Calculated properties

DFT-r2SCAN gives rhombohedral Eu1 Sr1 Te2 [R$\bar{3}$m, #166] a magnetic moment per atom of 1.8 μB per atom.

r2SCAN+rVV10 gives krettnichite (PbMn$_{2}$V$_{2}$O$_{8}$(OH)$_{2}$) a magnetic moment per atom of 0.0 μB per atom.

r2SCAN+rVV10 predicts that monoclinic Hf1 Se4 Th1 [P2/m, #10] has a magnetic moment per atom of 0.0 μB per atom.

DFT-HSE06 predicts that Mg2TiO4 [P4122] has a magnetic moment per atom of 0.0 μB per atom.